Calculated properties

[r²SCAN] spinel Rh4FeCuS8: shear modulus = 48.9 GPa, elastic modulus (E) = 128 GPa, Poisson's ratio σ = 0.31, D_calc = 5.47 g/cm³, bulk modulus of elasticity = 115 GPa, universal anisotropy index (5G_V/GR + KV/KR − 6) = 0.00